Relaxed structures from a DFT study of the reaction CH3OH* → CH3* + OH* on Mo(321) precovered with 6.3 Br per nm²

They can include metastable forms and reference structures, such as a clean host or a free molecule. Learned potentials proposed many of the starting structures, and made any amorphous part.

A slab (Br7Mo66), relaxed in rev-vdW-DF2 with the first 30 atoms held:
73
Lattice="9.9571 0 0 -1.9914 11.1768 0 0 0 25" pbc="T T F"
Mo 0 0 6
Mo 7.966 1.863 6
Mo 5.974 3.726 6
Mo 3.983 5.588 6
Mo 1.991 7.451 6
Mo 0 9.314 6
Mo 2.987 0.532 6.841
Mo 0.996 2.395 6.841
Mo 8.961 4.258 6.841
Mo 6.97 6.121 6.841
Mo 4.978 7.983 6.841
Mo 2.987 9.846 6.841
Mo 5.974 1.065 7.683
Mo 3.983 2.927 7.683
Mo 1.991 4.79 7.683
Mo 0 6.653 7.683
Mo 7.966 8.516 7.683
Mo 5.974 10.379 7.683
Mo 8.961 1.597 8.525
Mo 6.97 3.46 8.525
Mo 4.978 5.322 8.525
Mo 2.987 7.185 8.525
Mo 0.996 9.048 8.525
Mo -0.996 10.911 8.525
Mo 3.983 0.266 9.366
Mo 1.991 2.129 9.366
Mo 0 3.992 9.366
Mo 7.966 5.854 9.366
Mo 5.974 7.717 9.366
Mo 3.983 9.58 9.366
Mo 7.002 0.8 10.206
Mo 4.997 2.66 10.218
Mo 3.004 4.525 10.208
Mo 1.005 6.396 10.227
Mo -0.982 8.249 10.209
Mo 6.994 10.119 10.229
Mo 5.996 5.036 11.026
Mo 0.053 1.327 11.077
Mo 8.008 3.177 11.059
Mo 4.01 6.901 11.064
Mo 2.015 8.765 11.068
Mo 0.051 10.625 11.066
Mo 8.953 5.595 11.849
Mo 3.028 1.878 11.89
Mo 1.014 3.721 11.906
Mo 6.984 7.439 11.912
Mo 4.998 9.305 11.855
Mo 3.039 11.138 11.895
Mo 6.014 2.374 12.726
Mo 1.994 6.05 12.717
Mo 7.984 9.814 12.722
Mo 8.001 0.476 12.776
Mo 3.97 4.227 12.787
Mo -0.016 7.922 12.809
Mo 1.018 1.064 13.5
Mo 9.008 3.032 13.49
Mo 6.973 4.795 13.489
Mo 4.972 6.625 13.457
Mo 0.999 10.521 13.496
Mo 2.975 8.488 13.565
Mo 4.005 10.895 14.249
Mo 4.069 1.547 14.251
Mo -0.065 5.264 14.325
Mo 7.943 7.177 14.299
Mo 5.86 9.041 14.278
Mo 2.065 3.485 14.397
Br 0.923 8.7 15.296
Br 9.041 1.232 15.37
Br 4.217 7.472 15.827
Br 7.706 5.158 16.051
Br 7.529 8.84 16.301
Br 1.407 5.081 16.407
Br 3.341 2.328 16.521
